Calculated properties

Formula, Space group, System, expt., Method, Calculated largest spacing between adjacent energy levels near the Fermi level [eV], Calculated energy of the lowest unoccupied state relative to the highest occupied state [eV]
ZrHfGe2O8, "I-4, tetragonal", "neutral interstitial oxygen, 24-atom cell", -, HSE06@PBE, 6.091, 6.091
rock-salt NaCl, -, -, band gap 8.6 eV (NaCl structure), HSE06@PBE, 6.509, 6.509
periclase (magnesium monoxide), -, "neutral lithium in an interstitial position, 54-atom cell", "undoped MgO (NaCl type, Fm-3m): band gap 8.0 eV", revTPSS, 5.130, 0.000
Sc2InAlN4, Pmm2, "Sn substituting for Al, 1 in 4", -, mBJ, 2.071, 0.000